Computed values

* pristine amorphous InGaZnO₄ surface, etch step *GaF2 + HF(g) → *GaF2-F + H (on 1 O) (HF splitting its H-F bond; once the site has reacted with 2 HF), in-plane supercell area: 1.16 nm2: r2SCAN+rVV10 (remark: one patch of a glass that a learned potential made) Bader atomic charge of the reacting oxygen atom in the transition-state structure -1.30 e, Bader atomic charge of the reacting gallium atom in the transition-state structure 2.02 e, Bader atomic charge of the reacting fluorine atom in the transition-state structure -0.76 e, Bader atomic charge of the reacting hydrogen atom in the transition-state structure 0.67 e
* dissociation of IrO₄⁻ into IrO₃ and O⁻ in the gas phase: ωB97M-V//ωB97X-D3(BJ) (remark: not checked against measurements; unsure, as CCSD(T) disagrees; the double hybrid and the other functionals disagree) ΔE_diss(0 K) 4.16 eV
* amorphous In-Ga-O with In:Ga = 2:1, O atom (bonded to 2 In and 2 Ga; to 1 In and 2 Ga without the defect; 2.85 Å from the defect) at an O vacancy holding one H (charge -1; as H on metal; the missing O was bonded to 2 In and 1 Ga; nearest metals In at 1.4 Å, In at 1.9 Å, Ga at 2.2 Å, In at 3.4 Å and In at 3.4 Å): r²SCAN (remark: not checked against measurements; a learned potential made the glass; metals trap two of the electrons, and in HSE06 such forms are almost never as stable as charge +1; without the cell's charged background, about 0.2 eV higher per unit of positive charge; with the core hole its sign may differ) O 1s binding energy shift in the initial-state approximation, relative to the O mean in the pristine film -0.30 eV, initial-state O 1s core-level shift (CLS) from the same atom's binding energy in the pristine structure 0.27 eV
* diamond cubic elemental silicon (Fd3̄m), Cu_Si defect, total magnetic moment 0 μB for q = -1 and 1 μB for q = -2: DD-r2SCAN (remark: the spin is unsure; such values missed their lab check) Franck–Condon energy EFC in final charge state -1, from the ground-state geometry of initial charge state -2 0.10 eV, Huang–Rhys factor S for relaxation in charge state -1 from the geometry of charge state -2 4.5, energy of the effective phonon mode at charge -1, 1D configuration coordinate for the -1/-2 transition 22 meV, Franck–Condon energy EFC in final charge state -2, from the ground-state geometry of initial charge state -1 0.10 eV, Huang–Rhys factor S for relaxation in charge state -2 from the geometry of charge state -1 4.6, energy of the effective phonon mode at charge -2, 1D configuration coordinate for the -1/-2 transition 22 meV